Simulation summary

Within TM, W2V2STe7 in P3m1 (+2% biaxial strain in the (0001) plane, other dimensions held) (remark: doubtful) is found to have a density of states within about 0.4 eV of the Fermi level of 0.293 states/eV per atom and a largest spin moment on one atom of 1.003 μB.
Y5ScNi2Zn4 in C2/m (+3% biaxial strain in the (001) plane) was studied in DFT-PBEsol, where its density of states within about 0.4 eV of the Fermi level equals 0.735 states/eV per atom, its energy relative to the unstrained cell equals 14.51 meV/atom and its mean in-plane stress, positive in tension equals 3.744 GPa.
Pt7Ge3Si in P-6m2 was studied in DFT-PBEsol (remark: doubtful: it relaxed to a cell whose proportions differ from the given one's by over 8%), where its density of states within about 0.4 eV of the Fermi level equals 0.403 states/eV per atom.
TiV2NbO8 in P2/m was studied in WC, where its density of states within about 0.4 eV of the Fermi level equals 0.492 states/eV per atom, its spin polarisation near the Fermi level equals 90.98 % and its largest spin moment on one atom equals 1.056 μB.
Ga3Al5N7P in P3m1 (+1.5% shear strain between [1-100] and [0001]) was studied in DFT-PBEsol, where its density of states within about 0.4 eV of the Fermi level equals 0.067 states/eV per atom, its energy relative to the unstrained cell equals 0.636 meV/atom and its shear stress equals 1.121 GPa.
Within DFT-HSE06, NbRu2Al in Pm-3m is found to have a density of states within about 0.4 eV of the Fermi level of 0.173 states/eV per atom.
MnCuCo4Sn2 in P4/mmm (+0.75% biaxial strain in the (001) plane) was studied in DFT-r2SCAN (remark: doubtful: it relaxed to a cell whose proportions differ from the given one's by over 8%), where its density of states within about 0.4 eV of the Fermi level equals 0.626 states/eV per atom, its spin polarisation near the Fermi level equals -29.82 %, its largest spin moment on one atom equals 3.548 μB, its energy relative to the unstrained cell equals 0.688 meV/atom and its mean in-plane stress, positive in tension equals 1.178 GPa.
CoTl2 in Fddd was studied in DFT-PBEsol, where its density of states within about 0.4 eV of the Fermi level equals 0.975 states/eV per atom, its spin polarisation near the Fermi level equals -45.63 % and its largest spin moment on one atom equals 0.713 μB.
Within DFT-r2SCAN, Ta3Nb4Fe in P4/mmm (spins alternating (100) planes) is found to have a density of states within about 0.4 eV of the Fermi level of 1.090 states/eV per atom and a largest spin moment on one atom of 1.827 μB.
Within DFT-HSE06, Pt3Ni2Al in Cmmm is found to have a density of states within about 0.4 eV of the Fermi level of 0.241 states/eV per atom, a spin polarisation near the Fermi level of -19.83 % and a largest spin moment on one atom of 1.327 μB.
Nb2Sn3SSe9 in P3m1 (+4.5% biaxial strain in the (0001) plane, other dimensions held) was studied in SG4, where its density of states within about 0.4 eV of the Fermi level equals 0.386 states/eV per atom.
Within DFT (LDA), NiAu2 in I4/mmm is found to have a density of states within about 0.4 eV of the Fermi level of 1.224 states/eV per atom.
Within DFT-r2SCAN, Ge3Sn8C in P3m1 (-1.5% biaxial strain in the (0001) plane) is found to have a density of states within about 0.4 eV of the Fermi level of 0.150 states/eV per atom, an energy relative to the unstrained cell of 4.748 meV/atom and a mean in-plane stress, positive in tension of -1.688 GPa.
Cd2SnS3 in Immm was studied in DFT-r2SCAN, where its density of states within about 0.4 eV of the Fermi level equals 0.092 states/eV per atom.
Within TM, ZnAl2B6 in P6/mmm (P6/mmm order with 50% unlike pairs) is found to have a density of states within about 0.4 eV of the Fermi level of 0.109 states/eV per atom.
HfTi2Zn2Al2 in Cm (Cm order with 70% unlike pairs) was studied in DFT-PBEsol, where its density of states within about 0.4 eV of the Fermi level equals 0.737 states/eV per atom, its highest zone-centre vibration of the computed cell equals 309.1 cm⁻¹ and its energy relative to the Cmmm order equals 0.255 meV/atom.
Within LAK, Hf3SnSe7Te in P3m1 (+1.6% biaxial strain in the (0001) plane) (remark: doubtful: the average over energy may be far from the value at the Fermi level itself, and can even change the other way) is found to have a density of states within about 0.4 eV of the Fermi level of 0.131 states/eV per atom.
NiTi in P-3 (+2.25% shear strain between [0001] and [1-100]) was studied in DFT-r2SCAN, where its density of states within about 0.4 eV of the Fermi level equals 1.079 states/eV per atom, its energy relative to the unstrained cell equals 0.950 meV/atom and its shear stress equals 1.030 GPa.
C6H14AuN4O12 in P-1 was studied in DFT-r2SCAN, where its density of states within about 0.4 eV of the Fermi level equals 0.076 states/eV per atom.
Within DFT-PBEsol, Ti9O17 in P-1 (-2% biaxial strain in the (010) plane) is found to have a density of states within about 0.4 eV of the Fermi level of 0.462 states/eV per atom, an energy relative to the unstrained cell of 9.415 meV/atom and a mean in-plane stress, positive in tension of -7.558 GPa.
Within DFT-r2SCAN, LuMn6Se8 in Fm-3m (+2% uniaxial strain along [111]) (remark: not the ground state) is found to have a density of states within about 0.4 eV of the Fermi level of 0.230 states/eV per atom, a spin polarisation near the Fermi level of 39.24 %, a largest spin moment on one atom of 4.479 μB, an energy relative to the unstrained cell of 0.744 meV/atom and a uniaxial stress, positive in tension of 0.398 GPa.
Within DFT (LDA), CoAl2SO8 in Cmmm is found to have a density of states within about 0.4 eV of the Fermi level of 0.280 states/eV per atom, a spin polarisation near the Fermi level of -47.36 % and a largest spin moment on one atom of 0.638 μB.
Within DFT-r2SCAN, Pd4Al3Ga3 in Pm (Pm order with 50% unlike pairs) is found to have a density of states within about 0.4 eV of the Fermi level of 0.242 states/eV per atom and an energy relative to the P2/c order of 1.815 meV/atom.
Within DFT-PBEsol, Ti2NbAl9 in C2/m (+1% biaxial strain in the (001) plane) is found to have a density of states within about 0.4 eV of the Fermi level of 0.357 states/eV per atom, an energy relative to the unstrained cell of 2.229 meV/atom and a mean in-plane stress, positive in tension of 2.415 GPa.